MgSiN2 (No. 160) was studied in MACE-MPA-0 (machine-learned potential), where its cell volume per atom equals 11.1 Å3/atom.

PtNi3Si4 (No. 26) was studied in PBE+rVV10L, where its DOS within ~0.4 eV of EF equals 0.294 states/eV per atom.

TiNiSi (No. 216) was studied in r2SCAN, where its isotropic Poisson ratio (VRH) equals 0.245, its longitudinal wave velocity of the polycrystalline aggregate equals 7.689 km s⁻¹, its aggregate shear-wave velocity VS equals 4.469 km s⁻¹ and its θD from elastic constants equals 609.9 K.

Sr5CoSn3O12 (No. 8) was studied in PBE+U, where its maximum spin magnetic moment on a single atom equals 2.560 μB.

Within PBE, ZrSnS4 (No. 65) is found to have a cell volume per atom of 23.9 Å3/atom.

InGa3N2As2 (No. 6) (at 12 GPa) was studied in PBE, where its cell volume per atom equals 16.5 Å3/atom.

As measured, unstrained CdS (P63mc) has a band gap of 2.4 eV (295 K). Within PBE+D3(BJ), wurtzite CdS (+1.5% biaxial strain in the (0001) plane, other dimensions held) is found to have a calculated energy gap of 1.00 eV.

SnPb2Ge3 (No. 119) was studied in WC, where its cell volume per atom equals 31.3 Å3/atom.

RuCoPtSi6 (Imm2) (-0.5% biaxial strain in the (100) plane) was studied in PBE, where its distance from ruthenium to the furthest atom in its first coordination sphere equals 2.455 angstrom and its lattice strain Δd/d0 of the (100) planes equals 0.641 %.

In2GaSb3 (P3m1) (+1.5% biaxial strain in the (10-10) plane) was studied in PBEsol, where its c-axis lattice parameter equals 11.25 angstrom, its crystal density equals 5.533 g/cc, its avg. NN distance rNN equals 2.748 angstrom, its shortest bond length from Sb to its first coordination sphere equals 2.676 angstrom, its distance from antimony to the furthest atom in its first coordination sphere equals 2.850 angstrom and its lattice strain Δd/d0 of the (10-10) planes equals -1.107 %.

Li2AuAl3O6 (No. 12) was studied in SevenNet-l3i5 (machine-learned potential), where its lowest optical phonon frequency at Γ (imaginary shown as negative) equals 85.22 cm^-1.

Rb2PbCdCl6 (No. 123) (at 3 GPa) was studied in PBEsol, where its cell volume per atom equals 29.0 Å3/atom.

Within vdW-DF-C09, HfZrS4 (No. 115) is found to have a directional harmonic mean hole mass ⟨1/mh*⟩⁻¹ of 0.353 mₑ.

Within PBEsol, MgB2SnO6 (No. 148) is found to have a calculated energy gap of 3.52 eV.

Sr2RuNbO6 (No. 123) was studied in PBE, where its DOS within ~0.2 eV of EF equals 0.277 states/eV per atom, its spin polarization near EF equals -10.24 % and its maximum spin magnetic moment on a single atom equals 0.536 μB.

Within PBE, CuAu-ordered GaAlN2 (P-4m2) is found to have a CBM effective mass of 0.24 mₑ.